First-principles data

Compound  Case  Functional  Remark  Shift of the vacuum level from the unmodified surface, relative to the potential deep in the slab [eV]
structurally rearranged OH-functionalized amorphous InGaZnO4 surface following OH-to-Br ligand exchange at 5.2 nm⁻²  simulation cell with a 1.16 nm² cross-section parallel to the surface  HSE06//r²SCAN+rVV10  a rebuilt layer, which a real surface needn't reach; one patch of a glass that a learned potential made  0.98
hydroxylated anatase TiO2(001) (4.7 terminal OH nm⁻²) after exchange of 3.1 OH nm⁻² for Cl  simulation cell with a 1.28 nm² cross-section parallel to the surface  r²SCAN+rVV10  -  0.67
AlN(10-10), with one OH on each top Al and one H on each top N, after replacing 6.5 OH per nm² by Cl  simulation cell with a 0.93 nm² cross-section parallel to the surface  rev-vdW-DF2//r²SCAN+rVV10  the starting surface has a lower form  1.50
a-SiO2 with free OH groups (restructured, HF uptake of 5.5 molecules nm⁻²)  simulation cell with a 1.45 nm² cross-section parallel to the surface  r²SCAN+rVV10  a rebuilt layer, which a real surface needn't reach; one patch of a glass that a learned potential made  0.18